{"formula": "amorphous indium gallium zinc oxide with an atomic ratio of In:Ga:Zn = 3:2:1", "case": "Ga atom (with a share of the trapped electrons; neighbours O at 1.86, 1.89 and 1.95 Å; nearest metal Zn at 2.71 Å; 1.67 Å from the defect) at an O vacancy (charge 0; the missing O was bonded to 2 In, 1 Ga and 1 Zn; nearest metals Zn at 1.5 Å, Ga at 1.7 Å, In at 2.2 Å, In at 2.7 Å and In at 3.2 Å)", "xc": "LAK on r2SCAN geometries", "remark": "such values missed their lab check; a learned potential made the glass; the sign means little, as η is near 1", "quadrupole coupling C_Q of ⁷¹Ga [MHz]": 13.6, "field-gradient asymmetry η": 0.88}
{"formula": "amorphous In-Ga oxide (In:Ga = 1:5)", "case": "Ga atom (bonded to 5 O at 1.88 to 2.04 Å), defect-free, quenched sample 3", "xc": "HSE06 on r2SCAN geometries", "remark": "such values missed their lab check; a learned potential made the glass", "quadrupole coupling C_Q of ⁷¹Ga [MHz]": 17.0}